DFT results

Crystal, Symmetry, Theory, Result
BeOsKH7, C222_1, r2SCAN, density 3.56 g/cm³; energy above competing phases -65 meV/atom; cohesive energy 3.16 eV/atom
Mn5Pt2S12, I41/amd, r2SCAN, density 4.77 g/cm³; energy above competing phases 46 meV/atom; cohesive energy 4.02 eV/atom; states at Fermi level 0.30 per eV per atom
Sb2SiSe7, P2_1, r2SCAN, density 4.40 g/cm³; energy above competing phases 12 meV/atom; cohesive energy 3.03 eV/atom
PtOF2, Cmc21, r2SCAN, density 8.50 g/cm³; energy above competing phases 0 meV/atom; cohesive energy 3.70 eV/atom
LaSc2N3, P63/mmc, r2SCAN, density 4.54 g/cm³; energy above competing phases 316 meV/atom; cohesive energy 6.04 eV/atom; states at Fermi level 0.04 per eV per atom
Cu2HgO4, P42/mmc, r²SCAN+rVV10, density 7.11 g/cm³; cohesive energy 3.33 eV/atom
Cu3Na3O4, P-1, r²SCAN+U, density 4.39 g/cm³; energy above competing phases 27 meV/atom
Sn6ZnTi, Aea2, r2SCAN, density 6.92 g/cm³; energy above competing phases 185 meV/atom; cohesive energy 3.14 eV/atom; states at Fermi level 0.57 per eV per atom